Calculated properties

With DFT-HSE06, we obtain for AgCu [P63/mmc, no. 194] (remark: without LO-TO splitting) a highest-frequency Γ mode without LO–TO splitting of 238 cm^-1.
Calculations on ordered Hg0.75Zn0.25Se0.25Te0.75 [Pmm2, no. 25] ((001) biaxial strain, ε = +0.8%) with DFT-PBEsol (remark: without LO-TO splitting) yield a highest-frequency Γ mode without LO–TO splitting of 179 cm^-1.
Calculations on Ti4W3Al [Pmmm, no. 47] with MACE-MPA-0 (machine-learned potential) (remark: without LO-TO splitting) yield a highest-frequency Γ mode without LO–TO splitting of 287 cm^-1.
With DFT-r2SCAN, we obtain for Rb2HfIBr5 [I4mm] (remark: without LO-TO splitting) a highest-frequency Γ mode without LO–TO splitting of 200 cm^-1.